Q: What does r²SCAN give for Al$_{6}$Rh$_{8}$CsTe$_{2}$ (No. 123)?
A: The density is 7.62 g/cc, the E$_{compound}$ − E$_{competing}$ phases is 5 meV per atom, the cohesive energy is 5.13 eV per atom and the total DOS at the Fermi energy is 0.35 per eV per atom.

Task: estimate the r2SCAN+U result for V2Sb2O7 (P21/c).
Answer: density 4.30 g/cc and E$_{compound}$ − E$_{competing}$ phases 184 meV per atom

Task: estimate the r²SCAN result for MgSr$_{3}$Ge$_{5}$O$_{14}$ (No. 150).
Answer: density 4.78 g/cc, E$_{compound}$ − E$_{competing}$ phases -2 meV per atom and cohesive energy 5.29 eV per atom

Task: estimate the r²SCAN result for Si$_{4}$O$_{7}$S$_{2}$ (No. 1).
Answer: density 2.23 g/cc and cohesive energy 5.89 eV per atom

Q: What does r²SCAN give for marcasite FeTe$_{2}$ (No. 58)?
A: The density is 8.12 g/cc, the E$_{compound}$ − E$_{competing}$ phases is 25 meV per atom and the cohesive energy is 3.13 eV per atom.
In experiments on it, the density is 8.094 g/cm³ (300 K) and the cohesive energy is 3.02 eV per atom (atomization enthalpy at 298 K, from formation enthalpy).

Q: What does r²SCAN give for Ti$_{2}$HfNaN$_{4}$ (No. 166)?
A: The density is 6.68 g/cc, the E$_{compound}$ − E$_{competing}$ phases is 90 meV per atom, the cohesive energy is 6.08 eV per atom and the total DOS at the Fermi energy is 0.26 per eV per atom.

Task: estimate the r2SCAN+rVV10 result for Ga8O11F2 (C2/m).
Answer: density 5.74 g/cc, E$_{compound}$ − E$_{competing}$ phases 26 meV per atom and cohesive energy 4.91 eV per atom

Q: What does r2SCAN+U give for Li$_{16}$Ni$_{4}$SiO$_{32}$P$_{7}$ (No. 1)?
A: The density is 2.85 g/cc and the E$_{compound}$ − E$_{competing}$ phases is 61 meV per atom.

Task: estimate the r2SCAN+rVV10 result for ordered BeTe$_{0.25}$Se$_{0.75}$ (No. 156).
Answer: density 4.52 g/cc, E$_{compound}$ − E$_{competing}$ phases 44 meV per atom and cohesive energy 4.05 eV per atom

Q: What does r2SCAN+rVV10 give for Cu$_{3}$PTe$_{4}$ (No. 121)?
A: The density is 6.03 g/cc, the E$_{compound}$ − E$_{competing}$ phases is 59 meV per atom, the cohesive energy is 3.26 eV per atom and the total DOS at the Fermi energy is 0.12 per eV per atom.

Q: What does r2SCAN+D4 give for AgBiI4 (P2/c)?
A: The density is 5.91 g/cc and the E$_{compound}$ − E$_{competing}$ phases is 6 meV per atom.

Task: estimate the r²SCAN result for RuSi14H12 (P3) (no spin).
Answer: density 2.03 g/cc and cohesive energy 3.62 eV per atom

Q: What does r2SCAN+rVV10 give for SnCa$_{2}$SrTe$_{4}$ (No. 123)?
A: The density is 4.95 g/cc, the E$_{compound}$ − E$_{competing}$ phases is 24 meV per atom and the cohesive energy is 4.00 eV per atom.

Task: estimate the r²SCAN result for NbPt (Pmmn).
Answer: density 14.72 g/cc, E$_{compound}$ − E$_{competing}$ phases 49 meV per atom, cohesive energy 6.72 eV per atom and total DOS at the Fermi energy 0.69 per eV per atom

Task: estimate the PBEsol result for pyrochlore Y2Hf2O7 (Fd-3m).
Answer: density 7.62 g/cc and E$_{compound}$ − E$_{competing}$ phases 46 meV per atom

Task: estimate the r²SCAN result for MnGa3O6 (P-1).
Answer: density 5.60 g/cc, E$_{compound}$ − E$_{competing}$ phases 16 meV per atom and cohesive energy 4.95 eV per atom

Task: estimate the HSEsol result for Zn16Ge15BiSb31Se (P1).
Answer: density 5.77 g/cc

Q: What does r2SCAN+rVV10 give for TaIn$_{6}$Ni$_{12}$Te$_{12}$ (No. 4)?
A: The density is 8.02 g/cc, the E$_{compound}$ − E$_{competing}$ phases is 109 meV per atom, the cohesive energy is 3.84 eV per atom and the total DOS at the Fermi energy is 0.72 per eV per atom.

Task: estimate the r²SCAN result for Li$_{3}$PO$_{4}$ (No. 215).
Answer: density 2.53 g/cc and cohesive energy 4.97 eV per atom
Measurements on Li3PO4 (lithiophosphate, Pmn21) find a density of 2.479 g/cm³ (X-ray density from cell).

Task: estimate the r2SCAN+rVV10 result for FeGeSi$_{30}$ (No. 1).
Answer: density 2.53 g/cc, E$_{compound}$ − E$_{competing}$ phases 110 meV per atom and cohesive energy 4.72 eV per atom

Q: What does r2SCAN+U give for La16Ni7VO24F16 (P1)?
A: The density is 6.46 g/cc and the E$_{compound}$ − E$_{competing}$ phases is 128 meV per atom.

Task: estimate the r²SCAN result for Ga$_{5}$Bi$_{3}$O$_{12}$ (No. 230).
Answer: density 7.88 g/cc, E$_{compound}$ − E$_{competing}$ phases 25 meV per atom and cohesive energy 4.54 eV per atom

Task: estimate the r²SCAN result for ordered PdGe$_{0.5}$Si$_{0.5}$ (No. 26).
Answer: density 8.42 g/cc, E$_{compound}$ − E$_{competing}$ phases 59 meV per atom, cohesive energy 4.63 eV per atom and total DOS at the Fermi energy 0.25 per eV per atom

Task: estimate the r2SCAN+U result for orthorhombic FeLuO$_{3}$ (No. 62).
Answer: density 8.44 g/cc and E$_{compound}$ − E$_{competing}$ phases -11 meV per atom
Experimentally, it has a density of 8.46 g/cm³ (single crystal, X-ray density, X-ray diffraction).